| Formula | Symmetry | Theory | Result |
|---|---|---|---|
| Ir2ZnGe | P4/mmm | r2SCAN | number of 4p electrons per germanium atom in filled states 2.9; occupied Ge 4p band centre relative to EF -5.84 eV |
| RhZnAl2 | I-4m2 | r2SCAN | number of 4d electrons per rhodium atom in filled states 8.6; occupied Rh 4d band centre relative to EF -3.31 eV; number of 3d electrons per zinc atom in filled states 9.9; occupied Zn 3d band centre relative to EF -8.32 eV; number of 3p electrons per aluminum atom in filled states 2.5; occupied Al 3p band centre relative to EF -4.73 eV |
| Cs3LaTe2O9 | P63/mmc | r2SCAN | number of 5s electrons per tellurium atom in filled states 0.7; occupied Te 5s band centre relative to the VBM -9.10 eV; number of 5p electrons per tellurium atom in filled states 1.3; occupied Te 5p band centre relative to the VBM -4.77 eV; number of 2p electrons per oxygen atom in filled states 5.0; occupied O 2p band centre relative to the VBM -1.88 eV |
| Y3Pt2AgIn3 | P-62m | r2SCAN | number of 5s electrons per indium atom in filled states 1.2; occupied In 5s band centre relative to EF -5.92 eV; number of 5p electrons per indium atom in filled states 2.4; occupied In 5p band centre relative to EF -2.53 eV |